{"formula": "HfZrO4", "sg": "Pc", "case": "Al on Zr's site next to F on O's site, polar orthorhombic phase, Hf and Zr in alternate (001) planes, charge -2, on the O site with 2 Zr at 2.04 to 2.16 Å and 1 Hf at 2.13 Å", "xc": "r2SCAN", "remark": "such values missed their lab check", "initial-state O 1s binding-energy shift from the perfect crystal (one atom 2.1 Å from the defect's centre) [eV]": -0.43, "initial-state O 1s binding-energy shift from the perfect crystal (mean over 2 atoms 2.3 Å from the defect's centre) [eV]": -0.50, "initial-state O 1s binding-energy shift from the perfect crystal (one atom 2.4 Å from the defect's centre) [eV]": -0.55, "initial-state O 1s binding-energy shift from the perfect crystal (one atom 2.6 Å from the defect's centre) [eV]": -0.88, "initial-state O 1s binding-energy shift from the perfect crystal (one atom 2.9 Å from the defect's centre) [eV]": -0.27, "initial-state O 1s binding-energy shift from the perfect crystal (one atom 3.1 Å from the defect's centre) [eV]": -0.20}
{"formula": "monoclinic HfO2", "sg": "P21/c", "case": "Sn on Hf's site next to interstitial Li, charge -1", "xc": "r2SCAN", "remark": "such values missed their lab check", "initial-state O 1s binding-energy shift from the perfect crystal (one atom 1.9 Å from the defect's centre, the lower in value of 2 sorts there) [eV]": -0.61, "initial-state O 1s binding-energy shift from the perfect crystal (one atom 1.9 Å from the defect's centre, the higher in value of 2 sorts there) [eV]": -0.54, "initial-state O 1s binding-energy shift from the perfect crystal (one atom 2.2 Å from the defect's centre) [eV]": -0.61, "initial-state O 1s binding-energy shift from the perfect crystal (one atom 2.4 Å from the defect's centre) [eV]": -0.51, "initial-state O 1s binding-energy shift from the perfect crystal (one atom 2.6 Å from the defect's centre) [eV]": -0.11, "initial-state O 1s binding-energy shift from the perfect crystal (one atom 2.8 Å from the defect's centre) [eV]": -0.41}
{"formula": "α-aluminum oxide", "sg": "No. 167", "case": "Al-site Ga complexed with Al-site La, charge state -2", "xc": "r2SCAN", "remark": "such values missed their lab check", "initial-state O 1s binding-energy shift from the perfect crystal (one atom 1.6 Å from the defect's centre) [eV]": -1.98, "initial-state O 1s binding-energy shift from the perfect crystal (one atom 1.9 Å from the defect's centre) [eV]": -1.58, "initial-state O 1s binding-energy shift from the perfect crystal (one atom 2.2 Å from the defect's centre) [eV]": -1.25, "initial-state O 1s binding-energy shift from the perfect crystal (one atom 2.4 Å from the defect's centre) [eV]": -0.32, "initial-state O 1s binding-energy shift from the perfect crystal (one atom 2.8 Å from the defect's centre, the lower in value of 2 sorts there) [eV]": -1.68, "initial-state O 1s binding-energy shift from the perfect crystal (one atom 2.8 Å from the defect's centre, the higher in value of 2 sorts there) [eV]": -1.14}
{"formula": "monoclinic gallium(III) oxide", "case": "Ga-site Hf complexed with O-site N, charge 0, O position with CN 4 and d(O–Ga) = 1.87–2.07 Å, plus Ga position with CN 6 and d(Ga–O) = 1.94–2.07 Å", "xc": "r2SCAN", "remark": "such values missed their lab check", "initial-state O 1s binding-energy shift from the perfect crystal (one atom 2.2 Å from the defect's centre, the lower in value of 2 sorts there) [eV]": -0.22, "initial-state O 1s binding-energy shift from the perfect crystal (one atom 2.2 Å from the defect's centre, the higher in value of 2 sorts there) [eV]": 0.09, "initial-state O 1s binding-energy shift from the perfect crystal (one atom 2.4 Å from the defect's centre) [eV]": 0.23, "initial-state O 1s binding-energy shift from the perfect crystal (one atom 2.5 Å from the defect's centre) [eV]": 0.02, "initial-state O 1s binding-energy shift from the perfect crystal (one atom 3.0 Å from the defect's centre) [eV]": -0.27, "initial-state O 1s binding-energy shift from the perfect crystal (mean over 3 atoms 3.1 Å from the defect's centre, the lower in value of 2 sorts there) [eV]": -0.07}
{"formula": "monoclinic zirconium dioxide", "case": "O-site C complexed with Zr-site Ta, -1 charge state, on the oxygen site with 4 zirconium neighbors between 2.15 and 2.27 Å", "xc": "r2SCAN", "remark": "such values missed their lab check", "initial-state O 1s binding-energy shift from the perfect crystal (one atom 2.3 Å from the defect's centre, the 3rd highest in value of 3 sorts there) [eV]": -0.19, "initial-state O 1s binding-energy shift from the perfect crystal (one atom 2.3 Å from the defect's centre, the 2nd highest in value of 3 sorts there) [eV]": -0.09, "initial-state O 1s binding-energy shift from the perfect crystal (one atom 2.3 Å from the defect's centre, the highest in value of 3 sorts there) [eV]": 0.00, "initial-state O 1s binding-energy shift from the perfect crystal (one atom 2.6 Å from the defect's centre) [eV]": 0.05, "initial-state O 1s binding-energy shift from the perfect crystal (one atom 2.7 Å from the defect's centre) [eV]": -0.05, "initial-state O 1s binding-energy shift from the perfect crystal (mean over 2 atoms 3.2 Å from the defect's centre) [eV]": -0.18}